Simulation summary

At the harmonic transition-state theory on optB88-vdW//rev-vdW-DF2 level, the dissociation of Ti(CH3C(CH2)CH3)F3* into TiF3* and CH3C(CH2)CH3* on Al-terminated γ-TiAl(110) (remark: the same calculation in rev-vdW-DF2 missed its lab check on barriers) shows a log10 k_fwd (s⁻¹) at 200 °C of 4.1, a log10 k_fwd (s⁻¹) at 300 °C of 5.6, a log10 k_fwd (s⁻¹) at 400 °C of 6.6 and a 300 °C reverse rate constant per site at unit coverages, log10(k/s⁻¹) of 6.7. According to transition-state theory on ωB97M-V//r2SCAN+rVV10, H2 adsorbed on a full inhibitor layer of (dimethylamino)trimethylsilane (bound by SiMe3(NMe2) + H* → SiC3H9* + C2H7N; 2.7 per nm²) on amorphous Al2O3 with 7.2×10¹⁴ OH/cm² (1.11 nm² cell, gas at 10 Pa) (remark: r2SCAN+rVV10 missed its lab check on layers' densities and losses; one patch of a glass that a learned potential made; the slab has a lower form) has a log10(equilibrium coverage) of the molecularly adsorbed species at 250 °C, as a fraction of sites and with reactions neglected of -7.0. At the ωB97M-V//PBE0-D3(BJ) level, the gas-phase reaction Sn(dmap)2 + H2O → Sn(OH)(dmap) + Hdmap (dmap: 1-dimethylamino-2-propoxo) (remark: not checked against measurements) shows a ΔH_rxn at 298 K of 46.1 kJ mol⁻¹, a ΔG (298 K, 1 bar) of 28 kJ mol⁻¹, a ΔG (500 K, 1 bar) of 15 kJ mol⁻¹ and a ΔG (700 K, 1 bar) of 1 kJ mol⁻¹. At the r2SCAN level, an excess nitrogen atom in a-Ti42Si8N50 (mean over cells, without zero-point energy) (remark: not checked against measurements; exchange with the host's own atoms wasn't searched, and may be easier; for H in metallic glasses such barriers are mostly above the measured ones; a learned potential made the glass) shows a permeability activation energy E_Φ per atom referenced to N2(g) of 1.01 eV.